First-principles data

## monoclinic HfO2 (space group #14), W–Y defect pair (W_{Hf}–Y_{Hf}), charge 0, spin 1/2, about C1 symmetry, nucleus: W with 7 O at 1.92 to 2.22 Å, part of the defect and with the most spin
PBEsol on HSE06 geometries results
remark: transition-metal guests' couplings missed their lab check; the orbital term is left out, and may be large; the isotropic part lacks core polarization
b(¹⁸³W) (hyperfine tensor with A∥ = a + 2b): 35.3 MHz

## HfZrO4 (space group Pc), W on Hf's site next to interstitial H, polar orthorhombic phase, Hf and Zr in alternate (001) planes, charge -1, spin 1, about C1 symmetry, nucleus: W with 1 H at 1.70 Å and 6 O at 2.05 to 2.20 Å, part of the defect and with the most spin
DD-PBE0 on HSE06 geometries results
remark: transition-metal guests' couplings missed their lab check; the orbital term is left out, and may be large; the isotropic part lacks core polarization
b(¹⁸³W) (hyperfine tensor with A∥ = a + 2b): 12.4 MHz